Calculated properties

## wurtzite CuCl(101̄0) surface, film thickness 13.2 Å
DFT-r2SCAN results
remark: doubtful: the cells may differ in a second way, such as a distortion that only some of them made, so their differences needn't come from the stated change
surface energy: 0.0 J/m2